DFT-PBEsol run on (11-20)-oriented CoCu2Al surface [R3m, No. 160], d_slab = 5.2 Å finished: magnetic moment = 0.32 μB per atom
DFT-HSE06 run on K2PbMoWO8 [R3m, No. 160] finished: formation energy = -2.02 eV per atom